DFT results

With r²SCAN+rVV10, we obtain for trigonal Ca3Fe3Si2SbO14 (P321, No. 150) (remark: not the ground state) a largest local magnetic moment (spin contribution) of 3.909 μ_B.

Experiment gives Dy2O2S (P-3m1) an ordered moment of 8 μB (for Dy, saturation moment, Mössbauer spectroscopy). Calculations on trigonal Dy2O2S (P-3m1, No. 164) with HSE yield a largest local magnetic moment (spin contribution) of 4.929 μ_B.

With SOGGA, we obtain for a neutral O self-interstitial in orthorhombic Sr4TiCoO8 (Cmmm, No. 65) (28-atom cell) a largest local magnetic moment (spin contribution) of 0.685 μ_B.

Calculations on cubic Rb2MnI6 (Fm-3m, No. 225) with HSE yield a largest local magnetic moment (spin contribution) of 4.176 μ_B.

With TASK, we obtain for tetragonal HgCoC4N4S4 (I-4, No. 82) a largest local magnetic moment (spin contribution) of 2.683 μ_B.

Calculations on Tl at the Pb position in tetragonal Pb2FeNbO6 (I4/mmm, No. 139) (1 in 6) with HSE12s (remark: not the ground state) yield a largest local magnetic moment (spin contribution) of 4.283 μ_B.

Calculations on a neutral Li-site vacancy (next to 4 Li and 4 Mg) in cubic Li2MgSi (F-43m, No. 216) (64-atom cell) with r²SCAN0 yield a largest local magnetic moment (spin contribution) of 0.066 μ_B.

Calculations on Cs at the K position in monoclinic KNaRu2O6 (C2/c, No. 15) (1 in 4) with GGA-PBEsol (remark: not the ground state) yield a largest local magnetic moment (spin contribution) of 0.456 μ_B.

Calculations on Nb at the Si position in beta-Si3N4 (8.33% Nb) with r²SCANh (remark: doubtful: differences from other cells or methods may come from unequal k-meshes, smearings or other settings) yield a largest local magnetic moment (spin contribution) of 0.469 μ_B.

Calculations on the (001) surface of EuI2 (Pbca) (8.1 Å film) with r²SCAN yield a largest local magnetic moment (spin contribution) of 6.986 μ_B.

With GGA-PBEsol, we obtain for monoclinic MoGaO3 (C2/c, No. 15) (remark: not the ground state) a largest local magnetic moment (spin contribution) of 1.861 μ_B.

With r²SCAN, we obtain for N at the S position in rhombohedral Cs4SSe (R-3m, No. 166) (1 in 4) (remark: doubtful) a largest local magnetic moment (spin contribution) of 0.978 μ_B.

With HSE12, we obtain for Cr2AgS4 (C2/m) a largest local magnetic moment (spin contribution) of 2.886 μ_B.

With GGA-PBEsol, we obtain for double perovskite La2NiPtO6 a largest local magnetic moment (spin contribution) of 1.431 μ_B.

With GGA-PBEsol, we obtain for double perovskite Sr2CeIrO6(010) (5.8 Å film) a largest local magnetic moment (spin contribution) of 0.384 μ_B.

Calculations on M-type GdTaO4(010) (16.5 Å film) with GGA-PBEsol yield a largest local magnetic moment (spin contribution) of 6.871 μ_B.

Calculations on huntite-type DyAl3B4O12 with r²SCAN50 yield a largest local magnetic moment (spin contribution) of 4.903 μ_B.

Calculations on Ga at the Cd position in tetragonal CdSnZn2Te4 (I-4, No. 82) (1 in 4) with PBE0 yield a largest local magnetic moment (spin contribution) of 0.225 μ_B.

With HSE, we obtain for trigonal TiMn2O6 (P-31m, No. 162) (remark: not the ground state) a largest local magnetic moment (spin contribution) of 2.891 μ_B.

Calculations on a (110) surface slab of FePd2Zn (about 8 Å thick, with Ga for the outermost Zn) with HSE yield a largest local magnetic moment (spin contribution) of 3.507 μ_B.

Calculations on MnTiF6 (R-3) with GGA-PBEsol yield a largest local magnetic moment (spin contribution) of 4.288 μ_B.

With HSEsol, we obtain for Bi at the Te position in rhombohedral ZnInAsTe (R3m, No. 160) (1 in 7) a largest local magnetic moment (spin contribution) of 0.141 μ_B.

With AM05, we obtain for rhombohedral BaOsF6 (R-3, No. 148) a largest local magnetic moment (spin contribution) of 1.425 μ_B.

With r²SCAN, we obtain for monoclinic RbCuCl3 (C2/c, No. 15) a largest local magnetic moment (spin contribution) of 0.578 μ_B.